## wurtzite HgS (P6_3mc, No. 186)
HSEsol results
remark: doubtful: it includes the strain energy of another functional's geometry
relative total energy (P3221 phase taken as zero): -20.71 meV per atom